| Compound | Space group | Case | Method | Remark | Result |
|---|---|---|---|---|---|
| CdNa2S4Sn | I-42m | (001) facet, 6.6 Å thick | PBE+D3(BJ) | - | ionisation energy 6.4 eV |
| W3Mo2 | C2/m | (100) surface, 19.2 Å film | LDA | - | work function 4.6 eV |
| trigonal magnesium bismuthide | - | (11-20) facet, 7.1 Å thick | PET-OMat-S (machine-learned potential) | - | surface energy γ 0.4 J/m² |
| Ti4TaMo2Al9 | Pmmm | - | PBE | - | mean density of states in a window of roughly ±0.4 eV centred on EF 0.610 states/eV per atom |
| AlAs2B | C2/m | - | SevenNet-0 (machine-learned potential) | - | average volume per atom 18 Å3/atom |
| LiCl | P63mc | (11-20) surface, 13.7 Å film | PBE+D3(BJ) | doubtful: it includes the strain energy of another functional's geometry | surface energy γ 0.4 J/m² |
| MgO5Zn4 | I4/mmm | Cu_{Zn} (site 2 of 2), 1 out of 20 | r²SCAN+rVV10 | - | net spin magnetization integrated over the cell 1 Bohr magnetons; largest on-site spin moment 0.662 Bohr magnetons |
| GeHf4O16SiSn2 | Pmmm | - | PBE | - | E_form -2.6 eV/atom |
| GeO4Si | C2 | neutral Va_{O} (site 3 of 5), 36-site supercell, all Δμ = 0 relative to the elemental phases | PBEsol | - | E_form 3.8 eV |
| LiHF2 (lithium bifluoride) | R-3m | - | LAK | - | theoretical energy band gap 8.8 eV |
| rhombohedral Sb | R-3m | - | PBEsol | - | mean density of states in a window of roughly ±0.4 eV centred on EF 0.255 states/eV per atom |
| hR6-calcium disilicide | - | Al_{Si} (site 1 of 2), 1 out of 16 | WC | - | mean density of states in a window of roughly ±0.4 eV centred on EF 0.187 states/eV per atom |